First-principles data

Calculations on monoclinic AsS2 (C2/m) with r²SCAN+rVV10 yield an electrons per atom (filled shells, As 4s) of 1.9, a band centre from the valence band top (filled shells, As 4s) of -10.33 eV, an electrons per atom (filled shells, As 4p) of 2.6, an electrons per atom (filled shells, S 3p) of 4.3 and a band centre from the valence band top (filled shells, S 3p) of -3.50 eV.
Calculations on orthorhombic FeGe2O4 (Imma) with r²SCAN+U yield an electrons per atom (filled shells, Fe 3d) of 6.2, a band centre from the valence band top (filled shells, Fe 3d) of -4.76 eV, an electrons per atom (filled shells, Ge 4s) of 1.2, a band centre from the valence band top (filled shells, Ge 4s) of -6.84 eV, an electrons per atom (filled shells, Ge 4p) of 1.0 and a band centre from the valence band top (filled shells, Ge 4p) of -6.32 eV.
Calculations on InMoO4 (C2/c) with r²SCAN+U yield an electrons per atom (filled shells, O 2p) of 4.8 and a band centre from the valence band top (filled shells, O 2p) of -3.92 eV.
Calculations on monoclinic NH4Au(SCN)2 (C2/c) with r²SCAN+rVV10 yield an electrons per atom (filled shells, Au 5d) of 9.6, a band centre from the valence band top (filled shells, Au 5d) of -3.06 eV, an electrons per atom (filled shells, C 2p) of 2.2, a band centre from the valence band top (filled shells, C 2p) of -4.81 eV, an electrons per atom (filled shells, N 2p) of 3.8 and a band centre from the valence band top (filled shells, N 2p) of -5.75 eV.
With r2SCAN, we obtain for tetragonal LaAsO4 (I41/amd) an electrons per atom (filled shells, As 4p) of 1.2, a band centre from the valence band top (filled shells, As 4p) of -4.11 eV, an electrons per atom (filled shells, O 2p) of 4.9 and a band centre from the valence band top (filled shells, O 2p) of -1.75 eV.
Calculations on BiInS (Pnma) with r²SCAN+rVV10 yield an electrons per atom (filled shells, Bi 6s) of 1.8, a band centre from the valence band top (filled shells, Bi 6s) of -10.19 eV, an electrons per atom (filled shells, Bi 6p) of 3.1, a band centre from the valence band top (filled shells, Bi 6p) of -1.94 eV, an electrons per atom (filled shells, In 5s) of 1.1 and a band centre from the valence band top (filled shells, In 5s) of -5.58 eV.
Calculations on Pd12Zn3In (P4/mmm) with r2SCAN yield an electrons per atom (filled shells, In 5p) of 2.0 and a band centre from the Fermi level (filled shells, In 5p) of -3.63 eV.
Calculations on MnFePd4Ga2 (P4/mmm) with r2SCAN yield an electrons per atom (filled shells, Ga 4s) of 1.2, a band centre from the Fermi level (filled shells, Ga 4s) of -7.33 eV, an electrons per atom (filled shells, Ga 4p) of 2.5 and a band centre from the Fermi level (filled shells, Ga 4p) of -3.76 eV.
Calculations on orthorhombic Hf2Zr6Co3Au (C222) with r2SCAN yield an electrons per atom (filled shells, Au 5d) of 9.4 and a band centre from the Fermi level (filled shells, Au 5d) of -5.96 eV.
Calculations on monoclinic Na2CoPdO4 (P2/m) with r²SCAN+U yield an electrons per atom (filled shells, Co 3d) of 7.1, a band centre from the valence band top (filled shells, Co 3d) of -3.30 eV, an electrons per atom (filled shells, Pd 4d) of 8.2, a band centre from the valence band top (filled shells, Pd 4d) of -3.84 eV, an electrons per atom (filled shells, O 2p) of 5.0 and a band centre from the valence band top (filled shells, O 2p) of -4.13 eV.
With r2SCAN, we obtain for orthorhombic HfRhP (Pnma) an electrons per atom (filled shells, Hf 5d) of 3.1, a band centre from the Fermi level (filled shells, Hf 5d) of -3.32 eV, an electrons per atom (filled shells, Rh 4d) of 8.2, a band centre from the Fermi level (filled shells, Rh 4d) of -3.30 eV, an electrons per atom (filled shells, P 3p) of 3.6 and a band centre from the Fermi level (filled shells, P 3p) of -5.19 eV.
With r2SCAN, we obtain for tetragonal Na5Nd4Ge4O16F (I-4) an electrons per atom (filled shells, O 2p) of 5.0, a band centre from the valence band top (filled shells, O 2p) of -1.57 eV, an electrons per atom (filled shells, F 2p) of 5.6 and a band centre from the valence band top (filled shells, F 2p) of -3.11 eV.
Calculations on orthorhombic LiMnGeO4 (Imma) with r²SCAN+U yield an electrons per atom (filled shells, O 2p) of 5.1 and a band centre from the valence band top (filled shells, O 2p) of -3.92 eV.
With r²SCAN+rVV10, we obtain for monoclinic C10H10N2O7S2Zn2 (C2/c) an electrons per atom (filled shells, C 2p) of 2.7, a band centre from the valence band top (filled shells, C 2p) of -5.08 eV, an electrons per atom (filled shells, O 2p) of 5.0, a band centre from the valence band top (filled shells, O 2p) of -3.50 eV, an electrons per atom (filled shells, S 3p) of 2.1 and a band centre from the valence band top (filled shells, S 3p) of -5.12 eV.
Calculations on tetragonal Ni2AgAl3 (P4/mmm) with r2SCAN yield an electrons per atom (filled shells, Ni 3d) of 9.0, a band centre from the Fermi level (filled shells, Ni 3d) of -2.47 eV, an electrons per atom (filled shells, Ag 4d) of 9.7, a band centre from the Fermi level (filled shells, Ag 4d) of -6.05 eV, an electrons per atom (filled shells, Al 3p) of 2.4 and a band centre from the Fermi level (filled shells, Al 3p) of -4.52 eV.
With r²SCAN+rVV10, we obtain for tetragonal BaMgSb2 (I4/mmm) an electrons per atom (filled shells, Ba 5p) of 6.0, a band centre from the Fermi level (filled shells, Ba 5p) of -13.59 eV, an electrons per atom (filled shells, Sb 5s) of 1.8, a band centre from the Fermi level (filled shells, Sb 5s) of -8.89 eV, an electrons per atom (filled shells, Sb 5p) of 4.3 and a band centre from the Fermi level (filled shells, Sb 5p) of -2.09 eV.